Calculated properties

formula & symmetry & system & method & remark & result \\
\hline
single Mo atom adsorbed on the Ta(110) surface at a biaxial tensile strain of 1.5% & - & - & transition-state theory on PBEsol with r2SCAN+rVV10's prefactor & not checked against measurements & hopping rate per path in the easiest direction at 25 °C 6.0 s⁻¹; hopping rate per path in the easiest direction at 100 °C 1300 s⁻¹; hopping rate per path in the easiest direction at 250 °C 640000 s⁻¹; hopping rate per path in the easiest direction at 400 °C 1.9e+07 s⁻¹ \\
Li at an W site in a-Ni55W45 & - & arithmetic mean over sites & RPBE on r2SCAN geometries & not checked against measurements; a learned potential made the glass; only 1 site gave a value; sites were chosen for an easy hop of the host's atom & dopant–vacancy pair binding energy, adjacent W vacancy, positive if attractive 0.11 eV; vacancy exchange barrier with a neighboring W vacancy 0.19 eV \\
hydroxylated monoclinic HfO2(-111), with 2.3 terminal OH and 2.3 bridging OH per nm² & - & C atom (bonded to 3 H and N; one of 4 alike) of intact adsorbed W(NtBu)2(NMe2)2, coverage 0.57 per nm² & r2SCAN on r2SCAN+rVV10 geometries & at best metastable, as a reacted form is lower & ground-state q_Bader(C) 0.33 e; C Bader charge (core-hole state, incl. hole charge) -0.78 e; change in adsorbate Bader electron population from the ground state to the core-hole state (overestimates electron transfer) 0.14; difference between the highest and lowest initial-state C 1s shifts of like atoms 0.28 eV \\
gaseous Y(OEt)3⁺ & - & doublet, cation of: triethoxoyttrium & ωB97X-D3(BJ) & - & length of the shortest bond between central Y and ligand O 1.965 Å; maximum Y–O distance (central atom to ligand) 2.332 Å; smallest O–Y–O bond angle 103 degrees; ∠(O–Y–O)_max 116 degrees \\
amorphous In-Ga-Zn oxide (In:Ga:Zn = 3:2:1) & - & O atom (of those within 4 Å) whose 1s level changes most at an O vacancy holding one H (charge +1) & HSE06 ΔSCF on r2SCAN geometries & not checked against measurements; a learned potential made the glass; without the cell's charged background, about 0.2 eV higher per unit of positive charge; some sites include a lasting rearrangement of the glass & O 1s XPS binding-energy shift from the element's mean in the defect-free film (25-site average) 0.48 eV; shift in O 1s core-electron binding energy (ΔCEBE) from the O average of the film without defects, minimum of 25 sites -0.82 eV; shift in O 1s core-electron binding energy (ΔCEBE) from the O average of the film without defects, maximum of 25 sites 1.63 eV; O 1s XPS binding-energy shift from the element's average in the defect-free film (mean over the 3 sites 3-fold coordinated by Ga) 0.92 eV; chemical shift of the O 1s binding energy with respect to its average in the defect-free film, averaged over the 4 O atoms bound to 2 In and 2 Ga 0.89 eV; chemical shift of the O 1s binding energy with respect to its average in the defect-free film, averaged over the 5 O atoms bound to 3 In and 1 Ga 0.32 eV \\
4H-SiC(0001), with one OH on each top Si atom & - & band of the Si-O stretch of OH bonded to Si (mixed with the rock of CH3 bonded to Si; 2 modes per cell) at the reacting site after the step O-H* + SiMe3(NMe2) → O-SiMe3* + HNMe2, 1.0 nm² cell & rev-vdW-DF2 & an idealized termination; the product may have lower forms & ω_harm (intensity-weighted mean) 840 cm-1 \\
non-crystalline In–Ga–Zn oxide with [In]:[Ga]:[Zn] = 10:1:1 & - & In atom (neighbours O at 2.10, 2.18, 2.21, 2.25 and 2.43 Å; H at 1.83 Å; nearest metal Zn at 3.14 Å; 1.83 Å from the defect) at an O vacancy holding two H (charge 0; as two H on metals; the missing O was bonded to 2 Ga and 1 Zn; nearest metals Ga at 1.6 Å, Ga at 2.1 Å, Zn at 2.1 Å, Ga at 3.2 Å and In at 3.5 Å) & HSE06 on r2SCAN geometries & such values missed their lab check, which had only other elements; a learned potential made the glass; includes a lasting rearrangement of the glass & ¹¹⁵In C_Q 159 MHz; quadrupolar asymmetry parameter ηQ 0.64 \\
2H-aluminium nitride & - & substitutional Mo on the Al site, charge +2, spin 1/2, about Cs symmetry, nucleus: Mo with 4 N at 1.88 to 1.95 Å, part of the defect and with the most spin & PBEsol on HSE06 geometries & transition-metal guests' couplings missed their lab check; the orbital term is left out, and may be large & isotropic hyperfine coupling constant a_iso of ⁹⁵Mo 49.8 MHz; anisotropic ⁹⁵Mo hyperfine constant b (A∥ = a + 2b) 29.4 MHz \\
P6₃mc phase of AlN with 1.39% of its nitrogen atoms replaced by sulfur (6.7×10²⁰ cm⁻³) & - & periodic neutral doping, host r2SCAN lattice, single mirror plane at the site, without spin-orbit coupling & TASK on r2SCAN geometries & not checked against measurements; one dopant per cell can't show mixed charge states & number of delocalized host-band carriers per dopant atom 0.00 \\
OH-terminated amorphous InGaZnO4 (6.9 OH nm⁻²) & - & band of the Al-O stretch of OH bonded to Al and In (mixed with the Al-O stretch of OH bonded to Al and Zn; one mode per cell) at the reacting site after the step O-AlCl2* + H2O → O-AlCl(OH)* + HCl (earlier: AlCl3 monomer binds at O-H and loses Cl as HCl), supercell cross-section 1.2 nm² & r2SCAN+rVV10 & not checked against measurements; one small patch, and a learned potential made the glass; noisy force constants; the product may have lower forms & IIR per cell (E ⊥ surface) 0.0 km/mol \\
niobium mononitride (NbN) & P-6m2 & vacancy-assisted Ni migration, substitutional on the N site, paired with a N vacancy, chemical potentials limited by the elemental phases or spontaneous vacancy formation, competing compounds neglected & r2SCAN & this method missed its lab check; diffusion in real samples may be far faster & activation energy of diffusion with equilibrium vacancies, Nb-rich 3.97 eV; activation energy of diffusion with equilibrium vacancies, N-rich 6.63 eV \\
Σ13 (431)[-111] symmetric tilt grain boundary in bcc Mo & - & elongated normal to the grain boundary at 0 K with transverse dimensions constrained, 40-site bicrystal of least width 2.7 Å, boundaries separated by 13 Å, 450 eV plane-wave cutoff, strain based on the clean bicrystal's length, positive values tensile & PBEsol & - & normal traction at 14.25% strain 31.1 GPa \\